Computed values

triclinic SrMn2O4 (space group P-1) was studied in r2SCAN+U+rVV10, where its crystal density equals 4.72 g cm⁻³ and its signed distance to the hull of all other phases (positive above) equals 37 meV atom⁻¹.
Ni3B (space group Pnma) was studied in DFT (PBE), where its crystal density equals 8.20 g cm⁻³, its signed distance to the hull of all other phases (positive above) equals -18 meV atom⁻¹, its cohesive energy per atom equals 5.39 eV atom⁻¹ and its electronic density of states at the Fermi level N(EF) equals 0.70 per eV per atom. In experiments on it, the density is 8.2 g/cm³ (orthorhombic, theoretical density from lattice).
orthorhombic Th3SiN (space group Cmcm) was studied in r2SCAN meta-GGA, where its crystal density equals 10.49 g cm⁻³, its cohesive energy per atom equals 6.40 eV atom⁻¹ and its electronic density of states at the Fermi level N(EF) equals 0.656 per eV per atom.
rhombohedral bismuth nickel manganese oxide (space group R3) was studied in r2SCAN+U, where its crystal density equals 8.80 g cm⁻³ and its signed distance to the hull of all other phases (positive above) equals 17 meV atom⁻¹.